Computed values

4H-carborundum (No. 186), Ag atom occupying a Si lattice site, 4H polytype, charge +1, spin 1, on the hexagonal site of Si, about C1 symmetry, nucleus: Si with 4 C at 1.86 to 1.89 Å, 1.86 Å from the atom with the most spin; DD-PBE0 on HSE06 geometries (remark: the isotropic part lacks core polarization); isotropic ²⁹Si hyperfine coupling a: 10.1 MHz; axial ²⁹Si hyperfine coupling b (A∥ = a + 2b): 0.10 MHz
amorphous multicomponent oxide with In, Ga and Zn cations in a mole ratio of 2:1:1, nearest metal to an H on metal at an O vacancy holding one H (charge -1; with two electrons trapped on metals); HSE06 on r2SCAN geometries (remark: such values missed their lab check; a learned potential made the glass; most sites may ionize in a larger cell; some sites aren't minima in HSE06; some sites include a lasting rearrangement of the glass; most sites are probably less stable than at charge +1); size of the quadrupole coupling C_Q of ⁷¹Ga (mean over 10 sites where that is Ga): 21.4 MHz; size of the quadrupole coupling C_Q of ⁷¹Ga (lowest of 10 sites where that is Ga): 14.2 MHz; size of the quadrupole coupling C_Q of ⁷¹Ga (highest of 10 sites where that is Ga): 28.9 MHz; scatter (1σ) of the size of the quadrupole coupling C_Q of ⁷¹Ga (over 10 sites where that is Ga): 5.5 MHz
zinc-blende GaAs (F-43m), vanadium (V, which isn't a vacancy) on Ga's site, charge -1, spin 3/2, about C3v symmetry, nucleus: Ga with 4 As at 2.42 to 2.46 Å, 4.15 Å from the atom with the most spin, mean of 3 alike; r2SCAN on HSE06 geometries; net spin on the atom (in its Voronoi cell): 0.028 electrons
h-boron nitride (No. 194), Mg atom occupying a B lattice site adjacent to a Mg atom occupying a B lattice site, at the measured lattice, charge -2; r2SCAN meta-GGA; Bader charge of N (one atom 1.2 Å from the defect's centre): -2.23 e; Bader charge of B (one atom 2.0 Å from the defect's centre): 2.20 e; Bader charge of N (one atom 2.2 Å from the defect's centre): -2.23 e; Bader charge of N (one atom 2.3 Å from the defect's centre): -2.21 e; Bader charge of B (one atom 2.5 Å from the defect's centre): 2.25 e; Bader charge of N (one atom 2.7 Å from the defect's centre): -2.22 e
OH-terminated α-cristobalite SiO2(101) with 4.9 single Si-OH groups per nm², band of the torsion of OH bonded to Si (one mode per cell) at the reacting site before the step O-MoCl4* + N2H4 → O-MoCl3(NHNH2)* + HCl (earlier: MoCl5 binds at O-H and loses Cl as HCl), 1.6 nm² cell; r2SCAN+rVV10 (remark: such values missed their lab check in r2SCAN+rVV10); harmonic wavenumber: 519 cm-1; harmonic wavenumber with D in place of H: 381 cm-1
Sb_Ti-doped TiO2 anatase (I41/amd) at 3.12% Ti-site occupancy (9.1×10^20 cm^-3), periodic array of neutral dopants, at the undoped r2SCAN lattice, no spin-orbit coupling; LAK on r2SCAN geometries (remark: not checked against measurements); shift of the valence band edge on doping (aligned at the host's cores): -0.057 eV; spectral weight kept by the valence band edge: 99 %; share of the valence band edge on Sb: 0.1 %; shift of the conduction band edge on doping (aligned at the host's cores): 0.051 eV; spectral weight kept by the conduction band edge: 95 %; share of the conduction band edge on Sb: 0.1 %
aluminium nitride (AlN), missing Al atom adjacent to a Zr atom occupying an Al lattice site, charge +1, spin 3/2, about Cs symmetry; HSE06 hybrid DFT (remark: the ground state is unsure); net spin on all the Al atoms: 0.03 electrons; net spin on all the N atoms: 2.98 electrons; net spin on all the Zr atoms: -0.01 electrons
reactant complex of the gas-phase ligand exchange Ru(acac)2(CO)2 + Al(CH3)3 → Ru(acac)(CH3)(CO)2 + Al(acac)(CH3)2, singlet; acac: acetylacetonate; PW6B95-D3(BJ)//ωB97X-D3(BJ) (remark: not checked against measurements); enthalpy at 298 K relative to the separated reactants: -76.7 kJ/mol
bare Ru(0001), N atom (in C2H6N; bonded to 2 C, and to 2 Ru of the surface) of the adsorbed product of the step SiMe3(NMe2) → SiMe3* + NMe2*, coverage 0.99 per nm²; r2SCAN ΔSCF on r2SCAN+rVV10 geometries (remark: not checked against measurements; the product may have lower forms); core-level N 1s binding-energy shift (relative to N bonded to 2 C and Si in gaseous SiMe3(NMe2), after adding the adsorbate-free surface's work function): -0.25 eV
CoCl2(10-14) with one added CoCl2 unit, reaction Co(CH3CN)* + CH3CN(g) → Co(CH3CN)2* at the added Co atom (originally bonded to 4 Cl), 1.49 nm² cell; ωB97M-V//r2SCAN+rVV10 (remark: not checked against measurements); reaction energy of the ligand's uptake: -0.87 eV
a single Ag adatom on bare WC(0001), ending in W; r2SCAN+rVV10; distance to the nearest W atom (at the easiest hop's saddle): 2.70 Å; height above the clean surface's outermost atom (at the easiest hop's saddle): 2.24 Å; Bader charge (at the easiest hop's saddle): -0.15 e; magnitude of its Hirshfeld spin moment (at the easiest hop's saddle): 0.00 μB
NH3-promoted hydrolytic Si-H bond rupture in the SiH(GeH3)2-H cluster of SiGe in water, 3 further explicit waters, etchant at 1 mol/L, associative path; ωB97M-V/C-PCM//B3LYP-D4 (remark: this method missed its lab check; the change with temperature is unreliable; rough, as its top isn't a saddle); log10 of the Eyring rate per bond in s⁻¹ (80 °C, 1 mol/L of etchant): -4.9